According to DD-PBE0, chlorine substituting for oxygen in amorphous gallium zinc oxide with Ga:Zn = 5:1 (at an O site originally bonded to Ga at 1.86 Å, Ga at 1.86 Å, Ga at 1.95 Å) (remark: a learned potential made the glass; not checked against measurements; one site in one model; one of its charges may have a lower form; the ion has left its site, so it's more like an interstitial near a neutral vacancy; includes a lasting rearrangement of the glass) has a (1+/1-) transition level below the conduction band of 0.52 eV.